DFT results

With r2SCAN+rVV10, we obtain for C2H6NaO3PSe (P21/c) an average Na Bader charge of 0.90 e, an average H Bader charge of 0.06 e, an average C Bader charge of 0.10 e, an average P Bader charge of 3.20 e, an average O Bader charge of -1.50 e and an average Se Bader charge of -0.13 e.
Calculations on Hf2Ni3CuIn2 (P3m1) with r²SCAN yield an average Hf Bader charge of 1.62 e, an average Ni Bader charge of -0.89 e, an average Cu Bader charge of -0.68 e and an average In Bader charge of 0.06 e.
With r²SCAN, we obtain for Y$_4$PtSe$_3$ (yttrium platinum selenide) (I4/mmm) an average Y Bader charge of 1.76 e, an average Pt Bader charge of -2.37 e and an average Se Bader charge of -1.56 e.
Calculations on ReSbOF$_9$ (P2$_1$/c) with r2SCAN+rVV10 yield an average Re Bader charge of 3.02 e, an average Sb Bader charge of 3.38 e, an average O Bader charge of -0.61 e and an average F Bader charge of -0.64 e.